Compound & Space group & Theory & Highest polar longitudinal optical phonon frequency [1/cm] \\
\hline
UBa$_2$Na$_2$O$_2$S$_4$ & P$\bar{1}$ & r2SCAN & 727 \\
NbLiCs$_2$S$_4$ & P$\bar{1}$ & r2SCAN and r2SCAN+rVV10 & 486 \\
CdMgSe$_2$ & I$\bar{4}$2d & r2SCAN and r2SCAN+rVV10 & 317 \\
BaSrCa2Sb2O & I4mm & r2SCAN and r2SCAN+rVV10 & 342 \\